Simulation summary

optB88-vdW run on platinum dioxide (PtO2), 2D sheet finished: mean in-plane Young's modulus of the sheet = 131.5 N/m
MACE-MPA-0+D3(BJ) (machine-learned potential) run on gallium selenide (GaSe), 2D sheet finished: mean in-plane Young's modulus of the sheet = 67.24 N/m
PET-MAD-S 1.6 (machine-learned potential) run on GST124 (GeSb2Te4), 2D sheet finished: mean in-plane Young's modulus of the sheet = 68.40 N/m
LAK run on tin disulfide (SnS2), 2D sheet finished: mean in-plane Young's modulus of the sheet = 66.51 N/m
PBE run on zirconium diselenide (ZrSe2), 2D sheet finished: mean in-plane Young's modulus of the sheet = 65.02 N/m
PBE run on AsScSe2Te, 2D sheet finished: mean in-plane Young's modulus of the sheet = 74.86 N/m
PET-OMat-S+D3(BJ) (machine-learned potential) run on Al2SSe, 2D sheet finished: mean in-plane Young's modulus of the sheet = 74.47 N/m
PBE run on Se3TeW2, 2D sheet finished: mean in-plane Young's modulus of the sheet = 106.8 N/m
CHGNet 0.3.0 (machine-learned potential) run on tungsten ditelluride (WTe2), 2D sheet finished: mean in-plane Young's modulus of the sheet = 37.86 N/m
PBE run on Bi2GeSTe3, 2D sheet finished: mean in-plane Young's modulus of the sheet = 75.14 N/m
PBE run on germanium (Ge), 2D sheet finished: mean in-plane Young's modulus of the sheet = 48.06 N/m
PBE run on indium monotelluride (InTe), 2D sheet finished: mean in-plane Young's modulus of the sheet = 38.31 N/m
PBE run on arsenic triiodide (AsI3), 2D sheet finished: mean in-plane Young's modulus of the sheet = 16.86 N/m
PBEsol+D3 run on copper(I) iodide (CuI), 2D sheet finished: mean in-plane Young's modulus of the sheet = 30.08 N/m
PBEsol run on silicon (Si), 2D sheet finished: mean in-plane Young's modulus of the sheet = 70.43 N/m
Stillinger-Weber (force field) run on MoSTe, 2D sheet finished: mean in-plane Young's modulus of the sheet = 75.23 N/m